With optB86b-vdW on r²SCAN geometries, we obtain for Cu solute in ruthenium monosilicide (RuSi) in Pm-3m, No. 221 (rich limits set by the pure elements or spontaneous vacancies, ignoring other compounds) (remark: the same calculation in r2SCAN missed its lab check; may not be converged with the cell's size; this route is in doubt) an activation energy for Si-vacancy-mediated diffusion at equilibrium under Ru-rich conditions, referenced to the most stable site of 2.25 eV and an equilibrium activation energy Q for diffusion via Si vacancies in the Si-rich limit, measured from its lowest-energy site of 2.86 eV.